| formula | space group | system | theory | result |
|---|---|---|---|---|
| cubic AgCuNiSn | F-43m | - | GGA-PBE | mean density of states in a window of roughly ±0.2 eV centred on E_F 0.417 states/eV per atom; average v_F 8.007 10⁵ m/s |
| hexagonal Nb3TiN4 | P-6m2 | biaxial ε_∥ = -3%, (0001) plane | DFT-LDA | mean density of states in a window of roughly ±0.2 eV centred on E_F 0.322 states/eV per atom |
| orthorhombic Ta2ZnSn | Pmmm | - | SCAN | mean density of states in a window of roughly ±0.2 eV centred on E_F 0.496 states/eV per atom |
| monoclinic Hf2V2Si3Ge | Pm | in the Ti2V2Si3Ge lattice | LDA (VWN) | mean density of states in a window of roughly ±0.2 eV centred on E_F 0.534 states/eV per atom |
| trigonal PbGe3 | P3m1 | - | GGA-PBE | mean density of states in a window of roughly ±0.2 eV centred on E_F 0.169 states/eV per atom |
| orthorhombic TiVO4 | Cmmm | - | GGA-PBE | mean density of states in a window of roughly ±0.2 eV centred on E_F 0.462 states/eV per atom; spin polarization near the Fermi level 99.04 %; maximum site-projected spin moment 0.828 μ_B |
| orthorhombic Ag6AlSb | Pmm2 | [010] axis strained by +2%, remaining dimensions unchanged | vdW-DF-C09 | mean density of states in a window of roughly ±0.2 eV centred on E_F 0.284 states/eV per atom |
| tetragonal Au4NF | I-4m2 | - | WC | mean density of states in a window of roughly ±0.2 eV centred on E_F 0.355 states/eV per atom |
| orthorhombic Ir2GeSi | Pmn2_1 | - | revPBE | mean density of states in a window of roughly ±0.2 eV centred on E_F 0.472 states/eV per atom |
| monoclinic Sn4GePb3 | Pm | - | LAK | mean density of states in a window of roughly ±0.2 eV centred on E_F 0.160 states/eV per atom |
| hexagonal RbLi4La | P6/mmm | -1% [0001] uniaxial strain | r2SCAN+rVV10 | mean density of states in a window of roughly ±0.2 eV centred on E_F 0.796 states/eV per atom; E(ε) − E(0) 0.125 meV per atom; uniaxial stress σ (positive in tension) -0.123 GPa |
| cubic Li2InSn | Fm-3m | external pressure of 6 GPa | r²SCAN | mean density of states in a window of roughly ±0.2 eV centred on E_F 0.221 states/eV per atom |